First-principles data

Within r²SCAN+rVV10, CF2 adsorbed on GaN(10-10), with one OH on each top Ga and one H on each top N (coverage 1.01 per nm², intact) (remark: at best metastable, as a reacted form is lower in r2SCAN+rVV10; a bond of the surface opens) is found to have a surface distortion energy of 2.76 eV, a ΔE_def of the adsorbate of 0.29 eV, an interaction energy of the strained adsorbate and surface in the distortion/interaction analysis of -4.22 eV, a nonlocal dispersion contribution to the adsorption energy of -0.26 eV, a change in zero-point energy upon adsorption of 0.12 eV and a highest-frequency harmonic mode of the adsorbate of 1209 1/cm.